cubic GaP, Cd-for-Ga substitution next to an O-for-P substitution, charge 0, atom: O with 3 Ga at 2.06 Å and 1 Cd at 2.59 Å, part of the defect; PBEsol ΔSCF on r2SCAN geometries (remark: such values missed their lab check; one k-point can split like atoms by about 0.3 eV); core-level O 1s binding-energy shift (relative to O on P's site at charge +1): -0.11 eV
ZrHfO4 (Pc, #7), La-for-Hf substitution next to an Y-for-Hf substitution, polar orthorhombic phase, Hf and Zr in alternate (001) planes, charge 0, atom: O with 1 O at 1.49 Å, 1 Zr at 2.15 Å, 1 Y at 2.25 Å and 1 La at 2.49 Å, 2.3 Å from the defect; PBEsol ΔSCF on r2SCAN geometries (remark: such values missed their lab check; less sure, as charge may have moved towards the hole); core-level O 1s binding-energy shift (relative to the same site in the perfect crystal): 2.74 eV; core-level O 1s binding-energy shift (relative to the mean over O's sites in the perfect crystal): 2.52 eV
amorphous In-Ga-Zn oxide (In:Ga:Zn = 2:1:2), O atom (neighbours Ga at 1.83 Å (which has 4 O), Ga at 1.93 Å (5 O), In at 2.30 Å (5 O), In at 2.58 Å (7 O)), defect-free, quenched sample 5; LAK ΔSCF on r2SCAN geometries (remark: not checked against measurements; a learned potential made the glass); core-level O 1s binding-energy shift (relative to its element's mean in the defect-free film): 0.41 eV
amorphous Al2O3 on β-Ga2O3(-201), O atom (bonded to 3 Al at 1.73 to 1.87 Å; 2.4 Å from the defect's centre; 2.0 Å into the amorphous Al2O3 from the interface) at an O vacancy (charge +2; 1.0 Å into the amorphous Al2O3 from the interface) in a stack; HSE06 ΔSCF (remark: atoms' shifts narrowly missed their lab check; one small model of the interface; the glass has partly ordered); core-level O 1s binding-energy shift (relative to the same atom without the defect): 1.43 eV
all-amorphous HfO2-on-Al2O3 stack, O atom (bonded to 3 Al at 1.78 to 1.93 Å; 4.3 Å from the defect's centre; 5.1 Å into the amorphous Al2O3 from the other interface) at an O vacancy (charge +2; 4.2 Å into the amorphous Al2O3 from the interface) in a stack; PBEsol ΔSCF on HSE06 geometries (remark: atoms' shifts narrowly missed their lab check; one small model of the interface; includes a wider rearrangement of the stack); core-level O 1s binding-energy shift (relative to the same atom without the defect): 1.71 eV; initial-state part of the O 1s shift (relative to the same atom without the defect): 1.73 eV; final-state (screening) part of the O 1s shift (relative to the same atom without the defect): -0.02 eV
hydroxylated h-La2O3(0001) with 10.0 OH nm⁻², surface O atom (bonded to H and 2 La, and to Zr of the adsorbate; level with the adsorbate-free surface's top heavy atom) beside the adsorbed product of the step O-H* + O-Zr(NEtMe)3* → (O)2Zr(NEtMe)2* + HNEtMe (earlier: Zr(NEtMe)4 binds at O-H and loses NEtMe as HNEtMe), adsorbed at an areal density of 0.83/nm²; r2SCAN ΔSCF on r2SCAN+rVV10 geometries (remark: its lab check passed, but had no case like this; one of several forms of this termination; the surface is metastable, as it has a lower form; the substrate's O line converged slowly; the product may have lower forms; a little less sure, as it converged slowly); core-level O 1s binding-energy shift (relative to the substrate's own line): 2.72 eV; final-state (screening) part of the O 1s shift (relative to the substrate's own line): 1.30 eV
amorphous Ga-Zn oxide (Ga:Zn = 1:1), O atom (of a hydroxyl; neighbours Ga at 1.87 Å (which has 4 O), Zn at 2.10 Å (4 O); H at 0.961 Å; 0.96 Å from the defect) at interstitial H (charge -1; as a hydroxyl; nearest metals Ga at 2.4 Å, Ga at 2.6 Å, Zn at 2.7 Å, Ga at 2.8 Å and Ga at 2.8 Å); HSE06 ΔSCF on r2SCAN geometries (remark: a learned potential made the glass; metals trap two of the electrons; without the cell's charged background, about 0.2 eV higher per unit of positive charge); core-level O 1s binding-energy shift (relative to its element's mean in the defect-free film): 1.43 eV
amorphous In-Zn oxide (In:Zn = 5:1), O atom (of a hydroxyl; neighbours Zn at 2.17 Å (which has 5 O), In at 2.19 Å (5 O), In at 2.34 Å (6 O); H at 0.969 Å; 0.97 Å from the defect) at interstitial H (charge +1; as a hydroxyl; nearest metals Zn at 2.5 Å, In at 2.6 Å, In at 2.6 Å, In at 3.0 Å and Zn at 3.2 Å); r2SCAN ΔSCF (remark: a learned potential made the glass; without the cell's charged background, about 0.2 eV higher per unit of positive charge); core-level O 1s binding-energy shift (relative to its element's mean in the defect-free film): 2.17 eV
all-amorphous Al2O3-on-In3GaZn2O8 stack, O atom (bonded to 1 H at 1.01 Å, 1 Zn at 2.02 Å and 2 In at 2.12 to 2.41 Å; bonded to the added H; 6.6 Å into the amorphous In3GaZn2O8 from the other interface) at Sn on In's site with added H (charge +2; 7.1 Å into the amorphous In3GaZn2O8 from the interface) in a stack; r2SCAN ΔSCF on HSE06 geometries (remark: atoms' shifts narrowly missed their lab check; one small model of the interface); core-level O 1s binding-energy shift (relative to the mean line inside the amorphous In3GaZn2O8 without the defect): 1.94 eV
a-SiO2-coated a-InGaZnO4 (model structure 2), O atom (bonded to 1 Ga at 1.97 Å, 2 Zn at 1.99 to 2.04 Å and 1 In at 2.36 Å; 2.9 Å from the defect's centre; 3.3 Å into the amorphous InGaZnO4 from the interface) at Cu on Ga's site with added H (charge -1; 3.7 Å into the amorphous InGaZnO4 from the interface) in a stack; PBEsol ΔSCF on HSE06 geometries (remark: atoms' shifts narrowly missed their lab check; one small model of the interface; includes a wider rearrangement of the stack; a lower structure may be missing); core-level O 1s binding-energy shift (relative to the same atom without the defect): 0.22 eV; initial-state part of the O 1s shift (relative to the same atom without the defect): 0.47 eV; final-state (screening) part of the O 1s shift (relative to the same atom without the defect): -0.25 eV
amorphous multicomponent oxide with In, Ga and Zn cations in a mole ratio of 3:1:2, O atom (neighbours Ga at 1.87 Å (which has 4 O), In at 2.10 Å (5 O), In at 2.21 Å (6 O); 2.52 Å from the defect) at an O vacancy with one H 2.8 Å away (charge -1; as H on metal; the missing O was bonded to 2 In, 1 Ga and 1 Zn; the metals nearest to the vacant site are In at 1.5 Å, In at 2.1 Å, Zn at 2.2 Å, Ga at 2.2 Å and Ga at 3.4 Å); r2SCAN ΔSCF (remark: not checked against measurements; a learned potential made the glass; metals trap two of the electrons, and in HSE06 such forms are almost never as stable as charge +1; without the cell's charged background, about 0.2 eV higher per unit of positive charge); core-level O 1s binding-energy shift (relative to its element's mean in the defect-free film): 0.49 eV
SiO2 on (110) silicon, O atom (bonded to 2 Si at 1.62 to 1.68 Å with an angle of 140°; 2.7 Å from the defect's centre; 0.3 Å into the Si from the interface) at a Si vacancy (charge -2; 2.9 Å into the Si from the interface) in a stack; HSE06 ΔSCF (remark: atoms' shifts narrowly missed their lab check; one small model of the interface); core-level O 1s binding-energy shift (relative to the same atom without the defect): -0.70 eV
amorphous Ga-Zn oxide (Ga:Zn = 2:1), O atom (neighbours Ga at 1.85 Å (which has 4 O), Ga at 1.85 Å (4 O), Zn at 2.02 Å (4 O)), defect-free, quenched sample 4; HSE06 ΔSCF on r2SCAN geometries (remark: not checked against measurements; a learned potential made the glass); core-level O 1s binding-energy shift (relative to its element's mean in the defect-free film): 0.00 eV
clean (0001) surface of ruthenium, O atom (bonded to N, and to Ru of the surface) of intact adsorbed Co(CO)3(NO), adsorbed at an areal density of 0.99/nm²; r2SCAN ΔSCF on r2SCAN+rVV10 geometries (remark: not checked against measurements; partly dissociated, with a bond stretched by over 18%); core-level O 1s binding-energy shift (relative to O bonded to N in gaseous Co(CO)3(NO), after adding the adsorbate-free surface's work function): -4.65 eV; initial-state part of the O 1s shift (relative to O bonded to N in gaseous Co(CO)3(NO), after adding the adsorbate-free surface's work function): -1.59 eV; final-state (screening) part of the O 1s shift (relative to O bonded to N in gaseous Co(CO)3(NO), after adding the adsorbate-free surface's work function): -3.06 eV
amorphous multicomponent oxide with In, Ga and Zn cations in a mole ratio of 2:3:1, O atom (neighbours Ga at 1.86 Å (which has 4 O), Ga at 2.09 Å (6 O), In at 2.22 Å (5 O), In at 2.33 Å (5 O); 3.44 Å from the defect) at an O vacancy holding one H (charge -1; as H on metal; the missing O was bonded to 2 In and 2 Ga; nearest metals Ga at 1.8 Å, In at 2.4 Å, Ga at 2.5 Å, In at 3.1 Å and In at 3.3 Å); LAK ΔSCF on r2SCAN geometries (remark: not checked against measurements; a learned potential made the glass; it may ionize in a larger cell; metals trap two of the electrons, and in HSE06 such forms are almost never as stable as charge +1; without the cell's charged background, about 0.2 eV higher per unit of positive charge); core-level O 1s binding-energy shift (relative to its element's mean in the defect-free film): 0.09 eV
amorphous SiO2 with 4.1 F per nm², O atom (bonded to H and P; donating an H bond to O) of intact adsorbed BuPO3H2, coverage 0.69 per nm²; HSE06 ΔSCF on r2SCAN+rVV10 geometries (remark: not checked against measurements; one small patch, and a learned potential made the glass; the surface is metastable, as it has a lower form); core-level O 1s binding-energy shift (relative to O bonded to H and P in gaseous BuPO3H2): 0.37 eV
amorphous In-Ga-Zn oxide (In:Ga:Zn = 1:3:2), O atom (neighbours Ga at 1.89 Å (which has 4 O), Zn at 1.93 Å (3 O), Ga at 1.96 Å (5 O); 2.99 Å from the defect) at an O vacancy (charge 0; the missing O was bonded to 2 Ga and 1 Zn; nearest metals Ga at 1.5 Å, Ga at 1.6 Å, Zn at 1.9 Å, Ga at 3.5 Å and Zn at 3.5 Å); r2SCAN ΔSCF (remark: not checked against measurements; a learned potential made the glass); core-level O 1s binding-energy shift (relative to its element's mean in the defect-free film): -0.15 eV
Si4O5N2 on (001) silicon, O atom (bonded to 3 Si at 1.73 to 1.80 Å; 0.2 Å from the defect's centre; 2.0 Å into the amorphous Si4O5N2 from the interface) at an N vacancy (charge +1; 1.9 Å into the amorphous Si4O5N2 from the interface) in a stack; PBEsol ΔSCF on HSE06 geometries (remark: atoms' shifts narrowly missed their lab check; one small model of the interface; atoms move off their sites); core-level O 1s binding-energy shift (relative to the mean line inside the amorphous Si4O5N2 without the defect): 1.45 eV; initial-state part of the O 1s shift (relative to the mean line inside the amorphous Si4O5N2 without the defect): 2.10 eV; final-state (screening) part of the O 1s shift (relative to the mean line inside the amorphous Si4O5N2 without the defect): -0.65 eV
all-amorphous Al2O3-on-InGaZn4O7 stack, O atom (bonded to 2 Al at 1.79 to 1.81 Å and 1 Zn at 1.92 Å; bonded to the added Zn; 5.2 Å into the amorphous Al2O3 from the interface) at Zn on Al's site (charge -1; 5.2 Å into the amorphous Al2O3 from the interface) in a stack; r2SCAN ΔSCF on HSE06 geometries (remark: atoms' shifts narrowly missed their lab check; one small model of the interface); core-level O 1s binding-energy shift (relative to the mean line inside the amorphous Al2O3 without the defect): -0.69 eV
glassy Ga2O3, O atom (neighbours Ga at 1.82 Å (which has 4 O), Ga at 1.88 Å (5 O), Ga at 1.93 Å (4 O); 2.4 Å from the defect) at an O vacancy holding one H (charge -1; as H on metal; the missing O was bonded to 3 Ga; nearest metals Ga at 1.4 Å, Ga at 1.5 Å, Ga at 2.6 Å, Ga at 2.8 Å and Ga at 3.4 Å); r2SCAN ΔSCF (remark: not checked against measurements; a learned potential made the glass; the structure isn't a minimum in HSE06; metals trap two of the electrons; without the cell's charged background, about 0.2 eV higher per unit of positive charge); core-level O 1s binding-energy shift (relative to its element's mean in the defect-free film): -0.07 eV
amorphous In-Ga oxide (In:Ga = 1:1), O atom (neighbours Ga at 1.87 Å (which has 4 O), Ga at 1.92 Å (5 O), Ga at 2.01 Å (5 O)), defect-free, quenched sample 7; r2SCAN ΔSCF (remark: not checked against measurements; a learned potential made the glass); core-level O 1s binding-energy shift (relative to its element's mean in the defect-free film): 0.47 eV
clean (111) surface of palladium, O atom (bonded to C; O-C 1.14 Å; one of 3 alike) of intact adsorbed Mo(CO)6, adsorbed at an areal density of 0.95/nm²; RPBE ΔSCF on r2SCAN+rVV10 geometries (remark: not checked against measurements; at best metastable, as a reacted form is lower; a charge-transfer final state, so the main line may lie higher); core-level O 1s binding-energy shift (relative to O bonded to C in gaseous hexacarbonylmolybdenum, after adding the adsorbate-free surface's work function): -2.16 eV
amorphous multicomponent oxide with In, Ga and Zn cations in a mole ratio of 1:1:4, O atom (of a hydroxyl; neighbours Zn at 2.07 Å (which has 5 O), In at 2.25 Å (4 O), In at 2.27 Å (6 O); H at 0.984 Å; 0.98 Å from the defect) at an O vacancy holding two H (charge +2; as one H on metal and a hydroxyl; the missing O was bonded to 2 In and 2 Zn; nearest metals In at 1.9 Å, Zn at 2.1 Å, Zn at 2.2 Å, Ga at 3.1 Å and In at 3.2 Å); LAK ΔSCF on r2SCAN geometries (remark: a learned potential made the glass; without the cell's charged background, about 0.2 eV higher per unit of positive charge); core-level O 1s binding-energy shift (relative to its element's mean in the defect-free film): 1.00 eV
HfO2/SiO2 on Si0.75Ge0.25(001) strained to Si, O atom (bonded to 2 Si at 1.62 to 1.63 Å with an angle of 149°; 2.7 Å from the defect's centre; at the Si0.75Ge0.25/SiO2 interface at the channel's lower face) at a Si dangling bond (backed by two Ge and one O) with added CH3 (charge 0; 1.1 Å into the amorphous SiO2 from the Si0.75Ge0.25/SiO2 interface at the channel's lower face) in a stack; HSE06 ΔSCF (remark: atoms' shifts narrowly missed their lab check; one small model of the interface; the alloy is an ordered stand-in); core-level O 1s binding-energy shift (relative to the mean line inside the amorphous SiO2 on the channel's upper face without the defect): -1.30 eV